Simulation summary

| crystal | method | remark | energy of Ge in the substitutional position above its ground-state configuration there [eV] | ΔE(Ge_Ru–V_Ru) vs. the lowest-energy Ge configuration there [eV] |
|---|---|---|---|---|
| Ge transport along the (10$\bar{1}$1)/[1$\bar{2}$10] symmetric tilt grain boundary in hexagonal close-packed Ru | r²SCAN | this method missed its lab check | 0.00 | 1.77 |